DFT results

| crystal | space group | method | remark | calculated energy band gap [eV] | lab value |
|---|---|---|---|---|---|
| defect chalcopyrite ZnGa2Se4 | - | HSE06 | - | 2.52 | band gap = 2.2 eV (defect chalcopyrite, 298 K, approximate) |
| Bi2 Ga2 Sn1 | R-3m, #166 | r2SCAN | - | 0.00 | - |
| RaPa2O6 | P-3m1 | r2SCAN | - | 3.54 | - |
| Bi1 Dy1 O6 Ra2 | Fm-3m, #225 | HSE06 | 4f levels left out | 3.72 | - |
| As1 S6 Sb3 | P-1, #2 | HSE06 | - | 2.30 | - |
| Ba1 O8 P2 Si1 | C2/m, #12 | HSE06 | - | 7.38 | - |
| Ca1 Cl7 Cs1 Th1 | Cmcm, #63 | HSE06 | - | 5.10 | - |
| K3 Rb1 Se2 | P42/mcm, #132 | HSE06 | - | 2.84 | - |
| Cd1 Hf1 O3 | R32, #155 | PBE | - | 2.29 | - |
| Co3 Se4 V1 | R3m, #160 | r2SCAN+rVV10 | - | 0.85 | - |
| Cd1 Cl3 K1 | Pnma, #62 | an optimally tuned hybrid with spin-orbit coupling | - | 7.12 | - |
| F6 Mo1 Ni1 Rb1 | F-43m, #216 | r2SCAN | - | 1.35 | - |
| Te8IBr | P1 | r2SCAN+rVV10 | - | 0.60 | - |
| YGaF6 | Fm-3m | r2SCAN0 | - | 10.41 | - |
| Ac1 O6 Ra2 Sb1 | R-3, #148 | HSE06 | - | 5.11 | - |
| AlPS4 | P222 | HSE06 | - | 3.74 | - |
| Cd2 Cs5 Tl11 | Amm2, #38 | r2SCAN | - | 0.00 | - |
| Ni3 Sc2 Si6 | Cmmm, #65 | PBE | - | 0.00 | - |
| Ba3 Be1 S4 | I-43m, #217 | r2SCAN | - | 2.67 | - |
| Al1 I1 Mo1 O7 | P3, #143 | HSE06 | - | 5.21 | - |
| Co1 Lu1 O6 Te1 | P312, #149 | HSE06 | - | 4.56 | - |
| Br4 Pd1 Pt1 | C2/c, #15 | HSE06 | - | 1.65 | - |
| Co1 Mn3 Te4 | I-42m, #121 | r2SCAN+rVV10 | - | 1.13 | - |
| HgSb2O6 | P-31m | DD-r2SCANH with spin-orbit coupling | - | 2.95 | - |